compound & space group & theory & remark & enthalpy of mixing ΔH_mix from the Fm-3m end members RbBr and AgBr [meV per atom] \\
\hline
RbAg3Br4 & Pm-3m, No. 221 & DFT (PBE) & doubtful: the cell and its end members may not have kept one structure & 126.1 \\